Computed values

r2SCAN meta-GGA gives UV<sub>2</sub> (Fd-3m, no. 227) (ε = +4.5% along [001], all other strain components zero) a wavenumber of the lowest-lying optical phonon at the Brillouin zone centre (negative if imaginary) of 78.43 cm⁻¹. SevenNet-l3i5 (machine-learned potential) gives CoNi<sub>4</sub>Pt<sub>3</sub> (C2/m, no. 12) a wavenumber of the lowest-lying optical phonon at the Brillouin zone centre (negative if imaginary) of 64.85 cm⁻¹. PET-OMAD-S (machine-learned potential) predicts that C<sub>4</sub>GaTi<sub>8</sub> (I4/m, no. 87) has a wavenumber of the lowest-lying optical phonon at the Brillouin zone centre (negative if imaginary) of 22.33 cm⁻¹. MACE-MPA-0 (machine-learned potential) gives Zn2WO4 (C2/c) a wavenumber of the lowest-lying optical phonon at the Brillouin zone centre (negative if imaginary) of 69.08 cm⁻¹.